First-principles data

Compound	Symmetry	Case	Functional	Result
NiZnAl4	I41/amd	wavelength: 633, thickness: 10	DFT-r2SCAN	minimum ħω_p over polarizations 6.91 eV; ratio of the second-largest to the largest principal plasma energy 0.95; optical reflectivity at a wavelength of 633 nm 29 %; plasmonic quality factor −ε$_1$/ε$_2$ at 633 nm 0.00; L* 70; CIE a* -3
Cu$_3$Ru$_4$O$_{12}$	Im$\bar{3}$	wavelength: 633, thickness: 10	DFT-r2SCAN	minimum ħω_p over polarizations 2.70 eV; ratio of the second-largest to the largest principal plasma energy 1; optical reflectivity at a wavelength of 633 nm 29 %; plasmonic quality factor −ε$_1$/ε$_2$ at 633 nm 0.00; L* 60; CIE a* -2
Sc$_4$SeS$_4$	I4/m	wavelength: 633, thickness: 10	DFT-r2SCAN	minimum ħω_p over polarizations 2.89 eV; ratio of the second-largest to the largest principal plasma energy 0.62; width of the transparency window above the lowest plasmon 0.08 eV; optical reflectivity at a wavelength of 633 nm 7 %; plasmonic quality factor −ε$_1$/ε$_2$ at 633 nm 0.00; L* 43